Crystal	Symmetry	System	Method	Remark	Result
β-Si3N4(0001) with 6.0 NH2 and 6.0 NH per nm²	-	band of the antisymmetric N-C stretch of CH3 bonded to N (mixed with the skeletal bend at Si bonded to two C and two N; one mode per cell) at the reacting site after the step N-H* + SiMe2(NMe2)2 → N-SiMe2(NMe2)* + HNMe2, 1.5 nm² cell	PBEsol	such values missed their lab check in r2SCAN+rVV10; the product may have lower forms	harmonic vibrational frequency 1190 cm⁻¹
alpha-quartz silicon(IV) oxide	P3_221, no. 154	Zr–H defect pair (Zr_Si–H_i), charge -1, C1 symmetry, local vibrational mode: the 3rd highest of 4, in a phonon gap	HSE06 at r2SCAN's lattice	its lab check passed, but had no case like this	harmonic mode frequency ω (72-site supercell, Brillouin zone sampled at one point) 982 cm⁻¹
Si(110):H with one H on every atop site	-	band of the bend of SiH bonded to three Si (4 modes per cell) at the reacting site after the step Si-H* + SiMe3(NMe2) → Si-SiMe3* + HNMe2, 1.3 nm² cell	PBEsol	the product may have lower forms	intensity-weighted ⟨ν̃_harm⟩ 590 cm⁻¹
monoclinic HfO2	P21/c	C on O's site next to Zr on Hf's site, charge +3, at a 3-fold site of O, C1 symmetry, local vibrational mode: the 2nd highest of 2, mainly a stretch of O-C	PBEsol at r2SCAN's lattice	its lab check passed, but had no case like this	harmonic frequency 950 cm⁻¹
monoclinic ZrO2	P21/c	Mg on Zr's site next to interstitial H, charge -1, C1 symmetry, local vibrational mode: the 2nd highest of 2, a bend or wag of H across its bond to O	PBEsol at r2SCAN's lattice	-	harmonic frequency 1146 cm⁻¹
4H-SiC(11-20) surface with all other sites capped by H	-	band of the Si-H stretch of SiH bonded to three C (the higher in wavenumber of 2 such; 2 modes per cell) at the reacting site after the step SiH4(g) → SiH3* + H* (at two bonded surface atoms (bare Si and bare C)), 1.1 nm² cell	rev-vdW-DF2	the product may have lower forms	intensity-weighted ⟨ν̃_harm⟩ 2159 cm⁻¹
indium gallium zinc oxide	P2/m, no. 10	vacancy–H defect pair (V_In–H_i), Ga and Zn ordered in rows, charge -2, Cs symmetry, local vibrational mode: the 3rd highest of 3, a bend or wag of H across its bond to O	RPBE at r2SCAN's lattice	-	harmonic frequency 808 cm⁻¹
gaseous SnOF	-	name: fluorooxotin	ωB97X-D3(BJ)	-	harmonic vibrational frequency of mode 1 of 3 (ascending order) 167 cm⁻¹; harmonic vibrational frequency of mode 2 of 3 (ascending order) 577 cm⁻¹; harmonic vibrational frequency of mode 3 of 3 (ascending order) 602 cm⁻¹
cubic BAs	F-43m	interstitial H next to interstitial H, charge 0, C3v symmetry, local vibrational mode: the highest of 6, mainly a stretch of B-H	RPBE at r2SCAN's lattice	the cell may be too small	harmonic mode frequency ω (64-site supercell, Brillouin zone sampled at one point) 2509 cm⁻¹
bare AlN(10-10)	-	band of the rock of CH3 bonded to N (mixed with the umbrella of CH3 bonded to Si; the highest in wavenumber of 4 such; one mode per cell) at the reacting site after the step SiMe3(NMe2) → SiMe3* + NMe2*, 0.9 nm² cell	PBEsol	the product may have lower forms	harmonic vibrational frequency 1220 cm⁻¹
hydroxylated α-Al2O3(0001) with a bridging OH density of 15.3 nm⁻²	-	band of the bend of OH bonded to two Al (the 2nd highest in wavenumber of 3 such; one mode per cell) at the reacting site before the step O-H* + MoF6 → O-MoF5* + HF, 1.4 nm² cell	r2SCAN+rVV10	such values missed their lab check in r2SCAN+rVV10; less sure, as it couples to atoms that were held	harmonic vibrational frequency 811 cm⁻¹; ν̃_harm with H replaced by ²H 640 cm⁻¹